At the PBEsol+D3 level, MgZnSe$_{2}$ (P3m1) (+2% (0001) biaxial strain, out-of-plane dimension fixed) shows a calculated electronic band gap of 1.61 eV.